crystal  space group  functional  ratio of absorption cross-section to particle volume for a small sphere suspended in water at wavelengths of 400 to 700 nm [μm²/μm³]  ratio of absorption cross-section to particle volume for a small sphere suspended in water at wavelengths of 700 to 1350 nm [μm²/μm³]
As8Se3  R-3m  r2SCAN+rVV10  6.9  2.3
Nb$_{4}$V$_{2}$Si$_{5}$  Ibam  r2SCAN  12  5.3
V$_{2}$Ni$_{4}$Pt$_{3}$  C2/m  r2SCAN  8.1  2.2
Sc5RuAl2  Pbam  r2SCAN  16  5.1
Mg2Ni3Ir  R-3m  r2SCAN  19  4.0
ZrNbGe  Pnma  r2SCAN  13  4.6
La$_{6}$SiSe$_{3}$S$_{2}$  C2/m  r2SCAN+rVV10  21  20
HfRuPdGa  I$\bar{4}$m2  r2SCAN  13  4.4